Computed values

Q: What does r2SCAN+rVV10 give for Sb substituting for As in HfTiAsP (P-3m1) (1 in 8)?
A: The DOS within ~0.4 eV of EF is 0.330 states/eV per atom.

Q: What does PBEsol+U give for a neutral vacant fluorine site (site 3 of 3) in Mn3ZnF8 (No. 21) (36-atom supercell) (remark: not the ground state)?
A: The total spin moment per cell is 44 Bohr magnetons and the maximum local spin moment is 4.718 Bohr magnetons.

Task: estimate the r2SCAN result for EuRu2Si2 (No. 139).
Answer: c13 62.09 GPa, c33 140.8 GPa, c44 71.76 GPa, maximum local spin moment 6.782 Bohr magnetons, Voigt-Reuss-Hill Poisson ratio ν_VRH 0.225 and polycrystalline longitudinal sound velocity 5.226 km s⁻¹

Task: estimate the r2SCAN+SOC result for a (101)-oriented V8Sn surface (No. 139) (5.8 Å slab).
Answer: workfunction 3.77 eV

Task: estimate the r2SCAN result for scandium-site lutetium in BaScAu (No. 129) (1-in-8 replacement).
Answer: DOS within ~0.4 eV of EF 1.249 states/eV per atom

Q: What does SG4 give for LaRuIrB2 (No. 119)?
A: The cell volume per atom is 15.3 Å3/atom.

Q: What does SevenNet-0 (machine-learned potential) give for LuAg2O4 (No. 88)?
A: The c44 is 38.51 GPa, the ω_max(Γ) of the simulation cell is 549.1 cm⁻¹, the Voigt-Reuss-Hill Poisson ratio ν_VRH is 0.338, the polycrystalline longitudinal sound velocity is 4.488 km s⁻¹, the vt (polycrystal) is 2.221 km s⁻¹ and the θD from elastic constants is 321.5 K.

Q: What does r2SCAN+rVV10 give for a (11-20)-oriented AgMnSe2 surface (No. 164) (5.6 Å slab)?
A: The magnetic moment is 1.00 Bohr magnetons per atom.

Task: estimate the r2SCAN+D4 result for a neutral Sb vacancy (site 2 of 4) in a sheet of Sb4Se3Te3 (20-atom cell) (remark: doubtful).
Answer: workfunction 4.62 eV

Q: What does PBEsol give for W3Ga (No. 223)?
A: The DOS within ~0.4 eV of EF is 0.381 states/eV per atom.

Q: What does MS-B86bl give for a neutral mercury interstitial in RbLiHgF6 (No. 149) (27-atom supercell)?
A: The DOS within ~0.4 eV of EF is 0.432 states/eV per atom.

Task: estimate the BEEF-vdW result for a (100)-oriented Ag2Al surface (No. 15) (10.6 Å slab).
Answer: theoretical band gap 0.00 eV